densified non-crystalline SiO2, one N2 molecule, at rest in the lowest-energy site of one cell, centered 2.89 Å from the nearest atom of the pristine glass, shortest contact N–O 2.78 Å
functional: r2SCAN+rVV10
remark: the glass is a bond-switching model
largest harmonic wavenumber of the guest species with the host immobilized: 2490 cm⁻¹
2nd highest guest harmonic frequency in the frozen-host approximation: 180 cm⁻¹
3rd highest harmonic frequency from the guest-only partial Hessian: 140 cm⁻¹
4th highest harmonic normal-mode frequency of the gas species with the glass network fixed: 120 cm⁻¹
5th highest harmonic normal-mode frequency of the gas species with the glass network fixed: 90 cm⁻¹
6th highest harmonic normal-mode frequency of the gas species with the glass network fixed: 50 cm⁻¹